ordered VSSe0.5Te0.5, free-standing 2D crystal by RPBE (remark: doubtful: it includes the strain energy of another functional's geometry) => heat of formation -0.65 eV atom⁻¹
B2NP (space group R3m) by DFT-LDA => heat of formation -0.59 eV atom⁻¹
NiPtAg2Ru4 (space group P4/mmm) by r²SCAN (remark: doubtful: it includes the strain energy of another functional's geometry) => heat of formation 0.67 eV atom⁻¹
LaAu3InAl (space group P2/m) by RPBE => heat of formation -0.55 eV atom⁻¹
eta-Cu2In (space group P6_3/mmc) by AM05 => heat of formation 0.09 eV atom⁻¹ [experimental value: formation enthalpy -24 kJ/mol (η)]
anti-CdCl2-type cesium oxide by GGA-PBEsol => heat of formation -1.08 eV atom⁻¹ [experimental value: formation enthalpy -82.1 kcal/mol (298 K)]
IrRhCo2 (space group P3m1) by vdW-DF-cx (remark: doubtful: it includes the strain energy of another functional's geometry) => heat of formation 0.06 eV atom⁻¹
Ba2PNbO6 (space group P4/mmm) by GGA-PBEsol (remark: doubtful: it includes the strain energy of another functional's geometry) => heat of formation -2.46 eV atom⁻¹
Sr2LaNiO5 (space group Cmc21) by PBE+U => heat of formation -2.70 eV atom⁻¹
TaPt7Si8 (space group Pm) by r²SCAN => heat of formation -0.63 eV atom⁻¹
Ge2ZrNbO6 (space group Pmm2) by r²SCAN => heat of formation -2.14 eV atom⁻¹
BiSbS3 (space group Cm) by PBE+D3(BJ) => heat of formation -0.38 eV atom⁻¹
Mg3Sc (space group P6_3/mmc) by PET-MAD-S 1.6 (machine-learned potential) => heat of formation 0.25 eV atom⁻¹
GaAlO3 (space group R3m) by MACE-MPA-0 (machine-learned potential) => heat of formation -2.55 eV atom⁻¹
ScGaO3 (space group C2/c) by GGA-PBEsol => heat of formation -2.63 eV atom⁻¹
BeS (space group P63/mmc) by GGA-PBE => heat of formation -0.54 eV atom⁻¹ [experimental value: BeS (zincblende, F-43m): formation enthalpy -56 kcal/mol (298.15 K, solution calorimetry)]
Sb4PO4Cl (space group C2/m) by GGA-PBE => heat of formation -0.84 eV atom⁻¹
PbZnS2 (space group R-3m) by PET-OMat-S (machine-learned potential) => heat of formation -0.47 eV atom⁻¹
ordered Sn1.5Ge0.5SiN4 (space group Pm) by PET-OMAD-S (machine-learned potential) => heat of formation -0.19 eV atom⁻¹
ordered Hf0.25Ti0.75Si0.5Ge0.5 (space group Pm) by GGA-PBEsol => heat of formation -0.77 eV atom⁻¹
TaNbN (space group Cm) by GGA-PBE => heat of formation -0.95 eV atom⁻¹
SnCuO2 (space group Pm) by MACE-MPA-0 (machine-learned potential) (remark: doubtful: it includes the strain energy of another functional's geometry) => heat of formation -0.91 eV atom⁻¹
Li7NbO6 (space group R3) by GGA-PBEsol => heat of formation -2.23 eV atom⁻¹
HfTiCr2N4 (space group P2/m) by GGA-PBEsol => heat of formation -1.27 eV atom⁻¹